Calculations on a Ga_{Si} center (site 2 of 5) in CSi4 (Imm2, orthorhombic) (1 in 40) with BEEF-vdW (remark: doubtful: it includes the strain energy of another functional's geometry) yield a substitutional energy of 0.67 eV. With r²SCAN, we obtain for a S_{N} center in Ba4BrFN2 (R-3m, rhombohedral) (1 in 8) (remark: doubtful) a substitutional energy of -2.35 eV. Calculations on a Ga_{Al} center (next to 4 P) in Al4NP3 (Amm2, orthorhombic) (1 in 24) with BLYP (remark: doubtful: it includes the strain energy of another functional's geometry) yield a substitutional energy of 0.92 eV. With HSE, we obtain for a Re_{Nb} center in delta′-NNb (1 in 18) a substitutional energy of 3.84 eV. With GGA-PBEsol, we obtain for a Cu_{Pd} center in Fe12Pd3Pt (Im-3m, cubic) (1 in 6) a substitutional energy of 0.24 eV. With r²SCAN, we obtain for Lu substituting for Sc (next to 4 As and 2 Se) in Sc5As2Se2 (Cmce) (1 in 20) a substitutional energy of 0.42 eV. With r2SCAN+rVV10, we obtain for vanadium at the Hf position in CrHfSi (Pnma, orthorhombic) (1 in 8) a substitutional energy of 1.11 eV. Calculations on a Cl_{Se} center (site 2 of 2) in ordered Sn3SbTe0.5Se1.5 (P-1, triclinic) (1 in 9) with optB88-vdW (remark: doubtful: it includes the strain energy of another functional's geometry) yield a substitutional energy of -1.38 eV. With r²SCAN, we obtain for a Sn_{In} center in In2P2Sr (R-3m, rhombohedral) (1 in 14) (remark: doubtful) a substitutional energy of 1.28 eV. Calculations on a Na_{Sr} center in AgAuO4Sr2 (C2/m, monoclinic) (1 in 6) with vdW-DF3-opt2 (remark: doubtful: it includes the strain energy of another functional's geometry) yield a substitutional energy of 4.02 eV. With MACE-MPA-0 (machine-learned potential), we obtain for an I_{Br} center in BrCl6Cs2Cu (I4/mmm, tetragonal) (1 in 4) a substitutional energy of -0.10 eV. With SCAN+rVV10, we obtain for a P_{Se} center (next to 1 Ca, 4 Mg and 1 Mn) in CaMg2MnSe4 (Fmmm, orthorhombic) (1 in 16) (remark: doubtful: it includes the strain energy of another functional's geometry) a substitutional energy of 2.13 eV.